First-principles data

BiSbSTe2 (R3m), sheet, 1 layer | PBE+D3(BJ) | avg. NN distance r<sub>NN</sub> 2.925 Å | out-of-plane distance between the outermost atoms 7.234 Å | a-axis lattice constant 4.182 Å
MgGeAs<sub>2</sub> (Pna2<sub>1</sub>), (010) slab, 12.6 Å thick film | PBEsol | avg. NN distance r<sub>NN</sub> 2.448 Å | geometric slab thickness excluding atomic radii 11.37 Å | shortest nearest-neighbor distance 2.305 Å